DFT results

F interstitial near the amorphous HfO2/amorphous InGaZn4O7 interface, 4.6 Å into the amorphous HfO2 from interface 1, bonded to 2 Hf at charge +1, bonded to 3 Hf at charge -1; HSE06 (remark: one site in one model; shallow levels aren't counted; includes a wider rearrangement of the stack; its depth differs with its charge); thermodynamically stable charge state with EF at the valence band maximum of amorphous InGaZn4O7: 1 e; q at EF = E_CBM of amorphous InGaZn4O7: -1 e